{"compound": "Ru(0001)-(2×2) with 0.25 ML of O in hcp sites", "system": "surface Ru atom (bonded to H, O and 9 Ru; 1.1 Å below the adsorbate-free surface's top heavy atom; one of 2 alike) beside reacted SiH3(NEt2) (split into C4H11NSi (on O and Ru) and 2 × H (on Ru)), adsorbed at a surface density of 0.99 × 10¹⁴ per cm²", "method": "r2SCAN+rVV10", "remark": "other products may be lower", "bond length Ru-H [Å]": 1.88, "bond length Ru-O [Å]": 2.02, "shortest bond length Ru-Ru [Å]": 2.60, "longest bond length Ru-Ru [Å]": 2.82}